Calculated properties

| Crystal | Symmetry | Theory | Result |
|---|---|---|---|
| monoclinic Mg2MnSe3 | C2/m, monoclinic | PBEsol | largest atomic spin magnetic moment 4.207 μB |
| rhombohedral InAlO3 | R3m, rhombohedral | MACE-MPA-0 (machine-learned potential) | isotropic shear modulus μ (Hill approximation) 83.66 GPa; E_Hill 217.1 GPa; C11 273.9 GPa; C12 142.8 GPa; C13 116.7 GPa; C33 305.4 GPa |